| compound | space group | functional | remark | E_form [eV atom⁻¹] |
|---|---|---|---|---|
| Pb2ZrHfO6 | R3m | DFT-PBEsol | - | -2.6 |
| Co2Al3Si | Pn-3m | GAM | - | 0.1 |
| Pt₆AuBi intermetallic | Fm-3m, no. 225 | SCAN+rVV10 | - | 0.1 |
| MoTeS4 | P2/m | DFT (LDA) | doubtful: it includes the strain energy of another functional's geometry | -0.4 |
| ordered SrS₀.₈Se₀.₂ | C2/m, no. 12 | AM05 | doubtful: it includes the strain energy of another functional's geometry | -2.1 |
| Ga3Al2P2N3 | R3m | PET-MAD-S 1.6 (machine-learned potential) | - | -0.5 |
| MgPd₂Ga intermetallic | Cmcm, no. 63 | DFT (LDA) | doubtful: it includes the strain energy of another functional's geometry | -0.7 |
| Hf3NbNi2 | Fmm2 | DFT (r2SCAN) | - | -0.3 |